Relaxed structures from a DFT study of GaEt3 adsorbed on bare β-Si3N4(0001)

They can include metastable forms and reference structures, such as a clean host or a free molecule. Learned potentials proposed many of the starting structures, and made any amorphous part.

A slab (C6GaH33N60Si45), relaxed in r2SCAN+rVV10 with the first 60 atoms held:
145
Lattice="13.1581 0 0 -6.5791 11.3953 0 0 0 28" pbc="T T F"
H 10.907 0.976 5
H 6.859 1.361 5
H 1.971 1.461 5
H 4.328 4.775 5
H 0.28 5.159 5
H 8.55 5.26 5
H -2.251 8.573 5
H 6.859 8.957 5
H 1.971 9.058 5
H 4.546 1.866 5.36
H -0.657 2.727 5.36
H 9.268 3.005 5.359
H -2.033 5.664 5.36
H 5.922 6.525 5.36
H 2.689 6.803 5.359
H 4.546 9.463 5.36
H -0.657 10.323 5.36
H -3.89 10.602 5.359
N 8.772 0 6.197
Si 10.487 0.212 6.197
Si 7.731 1.379 6.197
Si 1.52 2.207 6.197
N -0.203 2.392 6.197
N 4.609 2.426 6.197
N 8.752 2.779 6.197
N 2.193 3.798 6.197
Si 3.908 4.011 6.197
Si 1.152 5.177 6.197
Si 8.099 6.006 6.197
N -1.97 6.225 6.197
N 6.376 6.191 6.197
N 2.173 6.577 6.197
N -4.386 7.597 6.197
Si -2.672 7.809 6.197
Si 7.731 8.975 6.197
Si 1.52 9.804 6.197
N -0.203 9.989 6.197
N 4.609 10.023 6.197
N -4.406 10.375 6.197
N 4.386 0 7.649
N 10.985 1.02 7.649
N 1.97 1.372 7.649
N 6.782 1.406 7.649
Si 5.059 1.591 7.649
Si -1.152 2.42 7.649
Si 9.251 3.586 7.649
N -2.193 3.799 7.649
N 4.406 4.818 7.649
N 0.203 5.205 7.649
N 8.549 5.171 7.649
Si -1.52 5.389 7.649
Si 5.427 6.218 7.649
Si 2.672 7.384 7.649
N 4.386 7.597 7.649
N -2.173 8.617 7.649
N 1.97 8.969 7.649
N 6.782 9.003 7.649
Si 5.059 9.188 7.649
Si -1.152 10.017 7.649
Si -3.908 11.183 7.649
Si 10.495 0.187 9.064
Si 7.739 1.396 9.069
Si 1.503 2.22 9.068
N -0.229 2.362 9.109
N 4.651 2.42 9.107
N 8.738 2.811 9.106
N 2.201 3.814 9.12
Si 3.942 3.994 9.129
Si 1.17 5.204 9.072
Si 8.071 6.01 9.073
N -1.936 6.211 9.113
N 6.35 6.174 9.126
N 2.163 6.626 9.119
N 8.77 7.597 9.129
Si -2.659 7.782 9.066
Si 7.744 9.007 9.082
Si 1.489 9.8 9.071
N -0.227 9.953 9.108
N 4.649 10.014 9.11
N -4.42 10.413 9.109
N 2.192 11.389 9.116
N 10.877 1.045 10.528
N 6.799 1.312 10.523
N 2.022 1.435 10.524
N 0.23 5.14 10.542
N 8.592 5.215 10.533
N -2.242 8.634 10.523
Si 5.049 1.592 10.639
Si -1.163 2.397 10.633
Si 9.259 3.586 10.614
N -2.19 3.794 10.602
N 4.369 4.815 10.608
Si -1.497 5.376 10.631
Si 5.392 6.204 10.616
Si 2.659 7.405 10.648
N 4.388 7.603 10.639
N 6.812 8.946 10.565
N 2.017 9.038 10.55
Si 5.075 9.191 10.627
Si -1.175 10.019 10.619
Si -3.899 11.218 10.623
N -2.191 11.392 10.557
Si 10.405 0.001 11.769
Si 7.899 1.468 11.785
Si 1.336 2.361 11.765
Si 1.397 5.226 11.776
Si -2.69 7.614 11.779
Si -5.216 9.109 11.83
Si 1.31 9.956 11.786
Si 8.069 6.109 11.857
N -0.248 2.314 12.034
N 4.681 2.39 12.032
N 8.748 2.808 12.023
N -1.985 6.196 12.029
N 6.427 6.232 12.026
N 2.155 6.62 12.046
N -0.269 9.963 12.042
N 4.59 10.014 12.015
N -4.372 10.451 12.038
Si 3.993 3.872 12.075
N 2.173 3.772 12.216
N 8.736 0.011 12.262
N -4.361 7.639 12.257
H 8.382 4.792 13.04
H 6.548 9.408 13.188
H 4.101 5.841 13.496
C 4.375 4.786 13.682
H 5.447 4.568 13.785
Ga 6.04 6.554 13.889
H 9.536 5.833 14.001
H 4.436 8.57 14.041
C 8.678 5.174 14.087
C 6.465 9.252 14.294
H 9.056 4.187 14.369
C 5.345 8.25 14.546
H 6.244 10.273 14.619
H 7.435 8.961 14.704
C 3.641 4.262 14.915
H 2.578 4.493 14.858
C 7.524 5.695 14.915
H 3.747 3.178 14.986
H 7.082 4.888 15.504
H 7.891 6.438 15.627
H 5.153 8.166 15.619
H 4.031 4.7 15.838

A slab (C6GaH33N60Si45), relaxed in r2SCAN+rVV10 with the first 60 atoms held:
145
Lattice="13.1581 0 0 -6.5791 11.3953 0 0 0 28" pbc="T T F"
H 10.907 0.976 5
H 6.859 1.361 5
H 1.971 1.461 5
H 4.328 4.775 5
H 0.28 5.159 5
H 8.55 5.26 5
H -2.251 8.573 5
H 6.859 8.957 5
H 1.971 9.058 5
H 4.546 1.866 5.36
H -0.657 2.727 5.36
H 9.268 3.005 5.359
H -2.033 5.664 5.36
H 5.922 6.525 5.36
H 2.689 6.803 5.359
H 4.546 9.463 5.36
H -0.657 10.323 5.36
H -3.89 10.602 5.359
N 8.772 0 6.197
Si 10.487 0.212 6.197
Si 7.731 1.379 6.197
Si 1.52 2.207 6.197
N -0.203 2.392 6.197
N 4.609 2.426 6.197
N 8.752 2.779 6.197
N 2.193 3.798 6.197
Si 3.908 4.011 6.197
Si 1.152 5.177 6.197
Si 8.099 6.006 6.197
N -1.97 6.225 6.197
N 6.376 6.191 6.197
N 2.173 6.577 6.197
N -4.386 7.597 6.197
Si -2.672 7.809 6.197
Si 7.731 8.975 6.197
Si 1.52 9.804 6.197
N -0.203 9.989 6.197
N 4.609 10.023 6.197
N -4.406 10.375 6.197
N 4.386 0 7.649
N 10.985 1.02 7.649
N 1.97 1.372 7.649
N 6.782 1.406 7.649
Si 5.059 1.591 7.649
Si -1.152 2.42 7.649
Si 9.251 3.586 7.649
N -2.193 3.799 7.649
N 4.406 4.818 7.649
N 0.203 5.205 7.649
N 8.549 5.171 7.649
Si -1.52 5.389 7.649
Si 5.427 6.218 7.649
Si 2.672 7.384 7.649
N 4.386 7.597 7.649
N -2.173 8.617 7.649
N 1.97 8.969 7.649
N 6.782 9.003 7.649
Si 5.059 9.188 7.649
Si -1.152 10.017 7.649
Si -3.908 11.183 7.649
Si 10.49 0.187 9.075
Si 7.748 1.388 9.065
Si 1.494 2.211 9.068
N -0.227 2.364 9.109
N 4.643 2.416 9.109
N 8.744 2.811 9.107
N 2.198 3.8 9.125
Si 3.929 3.982 9.072
Si 1.173 5.204 9.067
Si 8.071 6.004 9.07
N -1.927 6.215 9.115
N 6.348 6.156 9.114
N 2.177 6.607 9.108
N 8.767 7.596 9.12
Si -2.655 7.786 9.073
Si 7.747 9.001 9.068
Si 1.488 9.782 9.132
N -0.232 9.957 9.108
N 4.657 10.014 9.129
N -4.43 10.418 9.112
N 2.198 11.386 9.116
N 10.937 1.015 10.54
N 6.798 1.335 10.517
N 2.015 1.432 10.536
N 0.237 5.114 10.537
N 8.619 5.232 10.536
N -2.267 8.643 10.529
N 4.376 0.001 10.572
Si 5.078 1.569 10.625
Si -1.164 2.41 10.62
Si 9.247 3.592 10.632
N 10.966 3.793 10.598
N 4.346 4.813 10.55
Si -1.496 5.373 10.633
Si 5.421 6.191 10.638
Si 2.666 7.414 10.626
N 4.401 7.591 10.63
N 6.818 8.933 10.557
N 2.006 9.009 10.597
Si 5.083 9.161 10.611
Si -1.147 10.019 10.643
Si -3.902 11.209 10.627
Si 7.94 1.423 11.756
Si 1.339 2.336 11.789
Si 3.877 3.755 11.79
Si 1.383 5.217 11.776
Si 7.954 6.16 11.78
Si -2.643 7.597 11.797
Si -5.152 9.053 11.767
Si 10.404 0.099 11.857
N -0.242 2.378 12.036
N 4.642 2.374 12.043
N 8.748 2.791 12.02
N -1.906 6.195 12.044
N 6.373 6.181 12.029
N 2.26 6.528 12.005
N -0.27 9.928 12.028
N 4.656 10.053 12.043
N -4.408 10.441 12.047
Si 1.354 9.735 12.095
N 2.162 11.388 12.197
N 2.199 3.762 12.267
N -4.34 7.598 12.252
H 11.284 1.111 13.107
H 2.753 8.21 13.472
C 1.977 8.95 13.691
H 5.055 6.981 13.807
H 0.433 7.453 13.934
Ga 4.739 9.486 13.871
C 10.93 1.031 14.194
H 9.854 1.168 14.238
H 2.389 9.778 14.295
H 11.41 1.965 14.5
C 0.884 8.26 14.513
C 5.142 7.726 14.596
H 7.328 7.775 14.579
H 0.089 8.963 14.764
C 4.857 11.184 14.888
H 5.924 11.286 15.115
H 4.339 7.547 15.32
C 6.505 7.637 15.284
H 1.282 7.837 15.438
H 6.646 6.655 15.743
H 4.346 11.066 15.847
H 6.624 8.385 16.072

A slab (C6GaH33N60Si45), relaxed in r2SCAN+rVV10 with the first 60 atoms held:
145
Lattice="13.1581 0 0 -6.5791 11.3953 0 0 0 28" pbc="T T F"
H 10.907 0.976 5
H 6.859 1.361 5
H 1.971 1.461 5
H 4.328 4.775 5
H 0.28 5.159 5
H 8.55 5.26 5
H -2.251 8.573 5
H 6.859 8.957 5
H 1.971 9.058 5
H 4.546 1.866 5.36
H -0.657 2.727 5.36
H 9.268 3.005 5.359
H -2.033 5.664 5.36
H 5.922 6.525 5.36
H 2.689 6.803 5.359
H 4.546 9.463 5.36
H -0.657 10.323 5.36
H -3.89 10.602 5.359
N 8.772 0 6.197
Si 10.487 0.212 6.197
Si 7.731 1.379 6.197
Si 1.52 2.207 6.197
N -0.203 2.392 6.197
N 4.609 2.426 6.197
N 8.752 2.779 6.197
N 2.193 3.798 6.197
Si 3.908 4.011 6.197
Si 1.152 5.177 6.197
Si 8.099 6.006 6.197
N -1.97 6.225 6.197
N 6.376 6.191 6.197
N 2.173 6.577 6.197
N -4.386 7.597 6.197
Si -2.672 7.809 6.197
Si 7.731 8.975 6.197
Si 1.52 9.804 6.197
N -0.203 9.989 6.197
N 4.609 10.023 6.197
N -4.406 10.375 6.197
N 4.386 0 7.649
N 10.985 1.02 7.649
N 1.97 1.372 7.649
N 6.782 1.406 7.649
Si 5.059 1.591 7.649
Si -1.152 2.42 7.649
Si 9.251 3.586 7.649
N -2.193 3.799 7.649
N 4.406 4.818 7.649
N 0.203 5.205 7.649
N 8.549 5.171 7.649
Si -1.52 5.389 7.649
Si 5.427 6.218 7.649
Si 2.672 7.384 7.649
N 4.386 7.597 7.649
N -2.173 8.617 7.649
N 1.97 8.969 7.649
N 6.782 9.003 7.649
Si 5.059 9.188 7.649
Si -1.152 10.017 7.649
Si -3.908 11.183 7.649
N 8.757 0.008 9.088
Si 10.482 0.214 9.107
Si 7.738 1.403 9.066
Si 1.52 2.209 9.112
N -0.214 2.346 9.121
N 4.65 2.418 9.11
N 8.742 2.818 9.111
N 2.212 3.807 9.1
Si 3.932 3.993 9.071
Si 1.181 5.194 9.064
Si 8.069 5.992 9.072
N -1.924 6.2 9.127
N 6.348 6.165 9.115
N 2.162 6.625 9.118
N 8.774 7.578 9.104
Si -2.662 7.768 9.063
Si 7.746 8.975 9.063
Si 1.49 9.82 9.061
N -0.242 9.947 9.119
N 4.649 10.037 9.106
N -4.43 10.402 9.108
N 6.771 1.282 10.513
N 4.331 4.887 10.527
N 0.25 5.092 10.535
N 8.644 5.21 10.53
N -2.3 8.63 10.537
N 6.793 8.831 10.501
N 2.042 9.064 10.529
N 10.822 1.073 10.558
N 2.115 1.472 10.554
Si 5.046 1.576 10.632
Si -1.133 2.316 10.636
Si 9.278 3.562 10.643
Si -1.471 5.346 10.644
Si 5.415 6.261 10.636
Si 2.661 7.437 10.637
Si 5.089 9.244 10.611
Si -1.189 9.986 10.64
Si -3.955 11.22 10.603
N -2.137 3.749 10.691
N 4.381 7.661 10.66
N -2.233 11.366 10.668
Si 7.903 1.426 11.759
Si 3.865 3.827 11.76
Si 1.402 5.296 11.755
Si 7.961 6.116 11.776
Si -2.657 7.536 11.768
Si 7.843 8.935 11.83
Si 1.285 9.947 11.755
N -4.782 10.491 11.947
N -0.107 1.889 11.978
N 4.692 2.476 12.003
N 8.651 2.821 12.011
N 6.382 6.231 12.027
N 2.134 6.691 12.043
N -0.288 9.868 12.048
N 4.941 10.293 11.963
Si 10.469 0.252 12.081
Si 1.581 2.173 12.088
N -1.867 6.179 12.054
N 2.195 3.86 12.187
N -4.324 7.564 12.222
N 2.126 11.356 12.18
Ga 6.558 11.368 12.588
H 6.611 8.72 13.153
H 10.473 2.274 13.443
C 10.708 1.235 13.679
C 2.246 1.557 13.733
H 3.307 1.814 13.734
H 2.223 0.478 13.852
H 11.736 1.259 14.027
C 6.968 9.102 14.188
H -5.129 8.896 14.316
C 6.586 10.542 14.409
H 8.766 0.999 14.659
C 9.813 0.746 14.826
H 1.644 3.343 14.839
H 6.406 8.353 14.754
H 5.579 10.609 14.814
H 0.454 2.053 14.906
C 1.527 2.259 14.893
H 3.281 11.057 14.963
H -5.878 11.016 15.1
H 10.116 1.211 15.766
H 1.937 1.936 15.853
